First-principles data

## Bi2CuAgO4 in #187
GGA-PBEsol results
remark: without LO-TO splitting
highest Γ-point phonon frequency: 669 cm-1

## LaTiNi2Ge2 in #164
HSE results
DOS within ~0.2 eV of EF: 0.360 states/eV per atom

## IrAuF6 in R-3
SevenNet-0 (machine-learned potential) results
remark: doubtful: it relaxed to a cell whose proportions differ from the given one's by over 8%
volume: 15.5 A^3/atom

## Ca2Li4Zn3Ga in #115
MACE-MPA-0 (machine-learned potential) results
remark: without LO-TO splitting
highest Γ-point phonon frequency: 361 cm-1

## MgCd5Se3Te3 in Pm
r²SCAN results
volume: 31.6 A^3/atom

## CsIn5S8 in C2/m
MS-B86bl results
remark: doubtful: it includes the strain energy of another functional's geometry
formation energy from the elements: -0.62 eV atom⁻¹

## Ga5Al2As5Sb2 in #160
GGA-PBEsol results
volume: 24.5 A^3/atom

## Cs4RbKBi2 in #187
MACE-MPA-0 (machine-learned potential) results
volume: 56.6 A^3/atom

## Cs2MnBr4 in #139
HISS results
remark: not the ground state
magnetization M: 0.71 μ_B/atom

## AuIn2 in Pnma, +1% biaxial strain in the (010) plane
GGA-PBEsol results
remark: doubtful
DOS within ~0.4 eV of EF: 0.385 states/eV per atom

## Ba2SrSn2O7 in #139
BLYP+D3 results
electron band mass: 0.35 mₑ

## LiLa2NbO6 in #146
BEEF-vdW results
volume: 13.0 A^3/atom

## Na2SnBr4 in #65
PET-OMat-S (machine-learned potential) results
formation energy from the elements: -1.37 eV atom⁻¹

## UCoP2 in #139
HSE results
calculated electronic band gap: 0.00 eV

## Ba6Au3Sb2As in C2/m, C2/m order
PET-OMat-S (machine-learned potential) results
bulk elastic modulus: 31 GPa

## Ti2CrIr2CuGa2 in #115, +1.5% uniaxial strain along [100]
vdW-DF results
DOS within ~0.2 eV of EF: 0.511 states/eV per atom
spin polarisation of the electronic states near the Fermi level: -39.43 %
largest single-site spin moment (m_max): 1.503 μ_B